{"formula": "pristine (001) facet of C54-type TiSi₂", "case": "surface Si atom (bonded to Si, and to 3 O of the adsorbate; 0.5 Å above the adsorbate-free surface's top heavy atom) beside reacted O3 (split into 3 × O (on Si and Ti)), coverage = 0.64/nm2", "xc": "r²SCAN+rVV10", "remark": "the thin slab distorts; the surface is metastable, as it has a lower form; other products may be lower", "interatomic distance between bonded Si atoms [Å]": 2.42, "d_min(Si_surf–O_ads) [Å]": 1.61, "maximum bond length r_max(Si–O_ads) [Å]": 1.71}
{"formula": "Si(111), with one H on each top Si atom", "case": "surface Si atom (bonded to 2 Si, and to 2 Cl of the adsorbate; 0.7 Å above the adsorbate-free surface's top heavy atom) beside reacted Cl2 (split into 2 × Cl (on Si)), coverage 0.87 per nm²", "xc": "r²SCAN+rVV10", "remark": "other products may be lower", "interatomic distance between bonded Si atoms [Å]": 2.38, "d_min(Si_surf–Cl_ads) [Å]": 2.09, "maximum bond length r_max(Si–Cl_ads) [Å]": 2.11}